Q: What does hybrid DFT (HSE06) give for WTiCrC3 in P-6m2 (P-6m2 chemical order, 14% hetero-pairs) (remark: doubtful: it includes the strain energy of another functional's geometry)?
A: The energy relative to the P3m1 order is -3.924 meV/atom.

Task: estimate the hybrid DFT (HSE06) result for Al5N3PAs in C222.
Answer: computed band gap 0.85 eV

Q: What does MACE-MPA-0 (machine-learned potential) give for MnFe2Ni in P4/mmm?
A: The volume is 11.2 Å³/atom.

Task: estimate the DFT (r2SCAN) result for HfTiRhAu3 in P4mm (remark: doubtful: two programs disagree under PBEsol).
Answer: refractive index at 193 nm 1.538